Computed values

When the reaction C2H5* + H* → C2H6(g) (recombinative desorption) at the two atoms of one dimer (Ga-C2H5 and P-H) on otherwise clean GaP(001)-(2×4) with mixed dimers (cell area 2.36 nm²) is calculated with r2SCAN+rVV10 (remark: this method missed its lab check on barriers; a higher saddle may lie on the way; the surface rearranged as it relaxed), the activation barrier is 1.54 eV and the reverse barrier (from the adsorbed products) is 1.55 eV.
We ran RPBE//r2SCAN+rVV10 on the reaction SiH2(NHtBu)2 → SiH2(NHtBu)* + NHtBu* (dissociative adsorption) on bare α-Al2O3(0001) (cell area 1.37 nm²) (remark: r2SCAN+rVV10 missed its lab check on barriers) and found that its activation barrier (from the adsorbed state) is 0.57 eV and its transition-state energy (relative to the separated reactants) is -0.47 eV.
We ran HSE06-D3(BJ)//r2SCAN+rVV10 with a ωB97M-V cluster correction on the etch step (*N)2(*NH)Zr(NH2) + HF(g) + H2O(g) → (*N)2(*NH)ZrF + H2O(g) + NH3(g) (HF replacing NH2, with H2O as the proton's relay; Zr in place of the reacting Si atom; the site also has a dative bond to *NH) on (0001) surface of β-Si3N4 terminated by NH2 (6.0 nm⁻²) and NH (6.0 nm⁻²) (cell area 1.50 nm²) (remark: r2SCAN+rVV10 missed its lab check on barriers; a barrierless path may exist; a higher saddle may lie on the way; the saddle covers only a later part of the step; the saddle may be that of another motion) and found that its activation barrier (from an intermediate) is 0.34 eV, its transition-state energy (relative to the separated reactants) is -2.13 eV and its overall barrier (largest rise from any state to a later one, desorption included) is 1.10 eV.
When the etch step *NbCl3 + *Cl → NbCl4(g) (the Nb is an adatom, and takes Cl from the terrace) on Nb(110) with 3.3 Cl per nm² on its terrace (1.23 nm² cell) is calculated with RPBE//r2SCAN+rVV10 (remark: not checked against measurements; a higher saddle may lie on the way; the saddle may be that of another motion), the activation barrier is 0.33 eV and the reverse barrier (from the adsorbed products) is 0.14 eV.
When the etch step (*O)SiF3 + ClF3(g) → *OClF2 + SiF4(g) (ClF3 breaking the last Si-O back bond; once the site has reacted with 2 HF) on (101) face of low cristobalite (SiO2) bearing 4.9 F atoms per nm² (cell area 1.63 nm²) is calculated with rev-vdW-DF2//r2SCAN+rVV10 (remark: r2SCAN+rVV10 missed its lab check on barriers; a higher saddle may lie on the way; a lower path may exist; other bonds change too; the saddle may be that of another motion), the activation barrier (from the adsorbed state) is 1.03 eV, the transition-state energy (relative to the separated reactants) is 0.59 eV, the reverse barrier (from the adsorbed products) is 1.01 eV and the overall barrier (largest rise from any state to a later one, desorption included) is 1.03 eV.
When the reaction AsCl3(g) → AsCl2* + Cl* (dissociative adsorption) at the two atoms of one dimer (bare Ge and bare Ge) on otherwise H-passivated Ge(001)-2×1 surface (2.56 nm² supercell) is calculated with rev-vdW-DF2//r2SCAN+rVV10 (remark: r2SCAN+rVV10 missed its lab check on barriers; a barrierless path may exist), the activation barrier (from the adsorbed state) is 0.02 eV, the transition-state energy (relative to the separated reactants) is -0.54 eV, the reverse barrier is 1.54 eV and the overall barrier (largest rise from any state to a later one) is 0.02 eV.
When the reaction O-H* + YCp3 → O-Y(C5H5)2* + CpH (first ligand exchange) on OH-covered bixbyite Y2O3(111), bridging OH site density 3.1 per nm² (1.94 nm² supercell) is calculated with rev-vdW-DF2//r2SCAN+rVV10 (remark: r2SCAN+rVV10 missed its lab check on barriers; a higher saddle may lie on the way), the activation barrier (from the adsorbed state) is 0.71 eV, the transition-state energy (relative to the separated reactants) is -0.55 eV, the reverse barrier (from the adsorbed products) is 0.46 eV and the overall barrier (largest rise from any state to a later one, desorption included) is 0.71 eV.
We ran RPBE//r2SCAN+rVV10 on the etch step *SH + *SH → *S + H2S(g) (H2S forming from SH and a neighbouring SH; once the site has reacted with 2 HBr) on bare zinc-blende ZnS(110) (1.22 nm² supercell) (remark: not checked against measurements; the initial surface may have a lower form) and found that its activation barrier is 0.97 eV and its reverse barrier (from the adsorbed products) is 0.93 eV.
When the reaction PH2C(CH3)3(g) → PHC(CH3)3* + H* (dissociative adsorption; PHC(CH3)3 goes to the In atom and H to the As atom) at two bonded surface atoms (bare In and bare As) on clean InAs(110) (1.57 nm² cell) is calculated with ωB97M-V//r2SCAN+rVV10 (remark: r2SCAN+rVV10 missed its lab check on barriers), the activation barrier (from the adsorbed state) is 1.80 eV, the transition-state energy (relative to the separated reactants) is 0.67 eV and the reverse barrier is 1.28 eV.
When the reaction Ge-Ge + NH3 → Ge-NH2 + H-Ge of one molecule with one Ge-Ge bond in amorphous GeSe (at one 2.6 Å bond picked as typical, with the attacked Ge bonded to 3 Se and 1 Ge, and the leaving Ge to 2 Se and 1 Ge at angles of 94° and 103° to the bond) is calculated with r2SCAN+rVV10 (remark: barely checked against measurements; a learned potential made the glass; other bonds change too; probably about 0.2 eV too low, to judge by coupled cluster on molecules; includes the molecule's move from another atom, where it may react more easily; the attacked bond doesn't fully break), the activation barrier (from the molecule's lowest state beside the bond) is 1.92 eV.
We ran RPBE//r2SCAN+rVV10 on the ligand transfer F* + AlCl(CH3)2 → CH3* + AlFCl(CH3), which hands CH3 to a top Ga atom (originally bonded to 3 N and 3 F) on GaN(0001), with three F for every four top Ga atoms (1.40 nm² cell) (remark: r2SCAN+rVV10 missed its lab check on barriers; a barrierless path may exist; a bond has opened before the start, over an unknown barrier; other bonds change too; the polar slab has an unscreened field) and found that its activation barrier (from the adsorbed state) is 0.26 eV and its overall barrier (largest rise from any state to a later one, desorption included) is 1.99 eV.
We ran r2SCAN+rVV10 on the ligand transfer F* + AlH(CH3)2 → H* + AlF(CH3)2, which hands H to a top Ga atom (originally bonded to 5 F) on five-coordinate site of GaF3(01-12) (2.01 nm² supercell) (remark: this method missed its lab check on barriers; a barrierless path may exist; a higher saddle may lie on the way; a lower path may exist; the saddle covers only a later part of the step; the saddle may be that of another motion) and found that its activation barrier (from the start of the path) is 0.01 eV, its transition-state energy (relative to the separated reactants) is -2.86 eV and its overall barrier (largest rise from any state to a later one, desorption included) is 2.72 eV.
When the reaction SiH4(g) → SiH3* + H* (dissociative adsorption; SiH3 goes to the P atom and H to the In atom) at two bonded surface atoms (bare In and bare P) on bare InP(111)A-(2×2) (1.80 nm² supercell) is calculated with RPBE//r2SCAN+rVV10 (remark: r2SCAN+rVV10 missed its lab check on barriers), the activation barrier (from the adsorbed state) is 1.16 eV, the transition-state energy (relative to the separated reactants) is 1.27 eV, the reverse barrier is 0.74 eV and the overall barrier (largest rise from any state to a later one) is 1.27 eV.
We ran rev-vdW-DF2//r2SCAN+rVV10 on the ligand transfer F* + SiCl3(CH3) → Cl* + SiFCl2(CH3), which hands Cl to a top Zn atom (originally bonded to 5 F) on ZnF2(110) (1.65 nm² cell) (remark: r2SCAN+rVV10 missed its lab check on barriers) and found that its activation barrier (from the adsorbed state) is 0.73 eV, its transition-state energy (relative to the separated reactants) is -0.07 eV and its reverse barrier (from the adsorbed products) is 0.91 eV.
When the reaction Ga(CH3)3(g) → Ga(CH3)2* + CH3* (dissociative adsorption; Ga(CH3)2 goes to the N atom and CH3 to the Ga atom) at two bonded surface atoms (bare Ga and bare N) on Mg-substituted bare GaN(10-10) (single Mg, nearest same-type top-layer site not bonded to the reaction site) (1.32 nm² supercell) is calculated with RPBE//r2SCAN+rVV10 (remark: r2SCAN+rVV10 missed its lab check on barriers; a lower path may exist), the activation barrier (from the adsorbed state) is 0.01 eV, the transition-state energy (relative to the separated reactants) is -0.42 eV and the reverse barrier is 0.66 eV.
We ran RPBE//r2SCAN+rVV10 on the reaction Si2H6(g) → SiH3* + SiH3* (dissociative adsorption) at two atoms of one trimer (bare As and bare As) on clean GaAs(111)B-(2×2) surface (1.66 nm² supercell) (remark: r2SCAN+rVV10 missed its lab check on barriers) and found that its activation barrier (from the adsorbed state) is 1.59 eV, its transition-state energy (relative to the separated reactants) is 1.95 eV, its reverse barrier is 1.41 eV and its overall barrier (largest rise from any state to a later one) is 1.95 eV.